formula	symmetry	functional	result
IrMnLi2O6	C2, monoclinic	r2SCAN+U	electron effective mass along [010] 5.5 m0; effective electron mass at 4° to the a direction 10 m0
RuYKH6	F-43m, cubic	DFT (r2SCAN)	n(H 1s) per atom summed over filled states 1.2; occupied H 1s band center relative to the valence band maximum -2.73 eV